compound	space group	system	functional	strain perpendicular to the (0001) plane [%]
Ga4TeSe2S	P3m1	-1.5% biaxial strain in the (0001) plane	PBE+D3(BJ)	1.017
CoPtCu	P3m1	+0.8% (0001) biaxial strain	DFT-PBEsol	-0.619